First-principles data

Within GGA-PBEsol, KMgPCl6 (P312) is found to have a lowest optical phonon at the zone centre (negative if imaginary) of 55.01 cm⁻¹, a mean electronic relative permittivity of 3.266, a long-wavelength refractive index (mean over directions) of 1.807 and a birefringence (extraordinary less ordinary index) of -0.185.
Ti2SiC (P4/mmm) (-1% uniaxial strain along [100]) was studied in DFT-LDA, where its lowest optical phonon at the zone centre (negative if imaginary) equals 73.68 cm⁻¹.
TiAuAl (F-43m) was studied in PET-OMAD-S (machine-learned potential), where its lowest optical phonon at the zone centre (negative if imaginary) equals 227.5 cm⁻¹.
BaZn2GeAl (I4mm) was studied in r²SCAN, where its lowest optical phonon at the zone centre (negative if imaginary) equals 70.49 cm⁻¹.
BaAu2GaGe (I-4m2) was studied in GGA-PBEsol, where its lowest optical phonon at the zone centre (negative if imaginary) equals 57.08 cm⁻¹.
Within HSE12, LuCoC2 (Amm2) (sheared by +0.75% between the [001] and [010] axes) is found to have a lowest optical phonon at the zone centre (negative if imaginary) of 158.8 cm⁻¹.
MgAs2O6 (P-31m) was studied in DFT-LDA, where its lowest optical phonon at the zone centre (negative if imaginary) equals 192.0 cm⁻¹.
CoPb2 (I4/mcm) (on the lattice of CoSn2) was studied in HSE, where its lowest optical phonon at the zone centre (negative if imaginary) equals 88.81 cm⁻¹.